{"compound": "In4Pb3GeTe4", "space_group": "Pm", "method": "HSE06+D3(BJ)", "remark": "doubtful: it includes the strain energy of another functional's geometry", "alloy formation enthalpy from the R3̄m parent compounds InGeTe and InPbTe [meV per atom]": 0.405}